## TiSi2 (Fddd), randomly placed Cl atoms on Si sites, 2.9 per 100 lattice sites, or 4% of the Si sites
r2SCAN on PBEsol geometries results
rough share of the projected density of states at the Fermi level (on Ti): 82 %
rough share of the projected density of states at the Fermi level (on Si): 17 %
rough share of the projected density of states at the Fermi level (on Cl): 1 %

## Al2La in the amorphous state, melt-and-quench method
r2SCAN on PBEsol geometries results
remark: a learned potential made the glass
rough share of the projected density of states at the Fermi level (on Al): 24 %
rough share of the projected density of states at the Fermi level (on La): 76 %

## Rh65Ti35 in the amorphous state, melt-and-quench method
r2SCAN on PBEsol geometries results
remark: one sample is partly crystalline; a learned potential made the glass
rough share of the projected density of states at the Fermi level (on Rh): 72 %
rough share of the projected density of states at the Fermi level (on Ti): 28 %